Simulation summary

1. HfRh3 (space group Pm-3m), (110) surface, ending in half a plane of Rh over HfRh: r2SCAN work function Φ 4.27 eV
2. barium calcium zinc phosphide BaCaZnP2 (space group Cmc21), C substituting for P, site 4a at 0 0.16 0.55: r²SCAN+rVV10 with HSE06 band edges number of unpaired electrons per defect of charge 0 1, number of unpaired electrons per defect of charge -1 0.00
3. copper metavanadate (CuV2O6) (space group P-1), (101) facet, outermost layer O, subsurface 2 O: r2SCAN magnetic moment within the atomic spheres of the uppermost Cu atoms 0.65 Bohr magnetons
4. cubic scandium oxide, Zr substituting for Sc neighboring Mg substituting for Sc: HSE06 (remark: shallow levels aren't counted) highest stable charge state 1 e, lowest stable charge state -2 e